formula & case & functional & remark & result \\
\hline
H-terminated Si(100)-(2×1), one H per dimer atom & etch step (*Si)2(*SiH)SiH + HF(g) → (*Si)2(*SiH)SiF + H2(g) (HF replacing H), cell area 1.18 nm² & r²SCAN+rVV10 & this method missed its lab check on barriers & activation barrier (from the adsorbed state) 1.32 eV; transition-state energy (relative to the separated reactants) 1.09 eV; reverse barrier (from the adsorbed products) 2.16 eV; overall barrier (largest rise from any state to a later one, desorption included) 1.32 eV \\
α-cristobalite SiO$_2$(101) with 4.9 Q3 silanols (single Si-OH) per nm² & reaction O-Hf(NEt2)3* → O-Hf(NEt2)(NEtCHMe)* + HNEt2 (hydrogen transfer between ligands; following O-H* + Hf(NEt2)4 → O-Hf(NEt2)3* + HNEt2; the grafted Hf is bonded to one O and one OH of the surface), surface supercell of 1.63 nm² & ωB97M-V//r²SCAN+rVV10 & not checked against measurements & activation barrier 1.70 eV \\